DFT results

AlGa3As3Sb (space group Pmm2) by r2SCAN meta-GGA -> cell volume per atom 24.2 Å³/atom
ZnSnI4Br2, sheet by DFT (PBEsol) -> VBM depth below vacuum 6.33 eV
Sn$_{2}$Ge$_{3}$CSi$_{4}$ (space group Cm, #8) by r2SCAN meta-GGA -> average DOS within approximately ±0.4 eV of the Fermi level 0.087 states/eV per atom
LuOs2Si2 (space group I4/mmm), (100) surface, 6.2 Å film by PET-OMAD-S (machine-learned potential) -> surface energy 2.48 J/m^2